Calculated properties

CsRbSb2Zn2 (space group P-3m1, #164) by PBEsol → me* 0.05 m₀
O6Pb2SbY (space group C2/m, #12) by M06-SX → calculated energy band gap 3.63 eV
CNNbZr (space group P4/mmm, #123) by LDA → enthalpy of formation -1.35 eV atom⁻¹
InAl3BP5 (space group R3m) by optB88-vdW (remark: doubtful: it includes the strain energy of another functional's geometry) → enthalpy of formation -0.38 eV atom⁻¹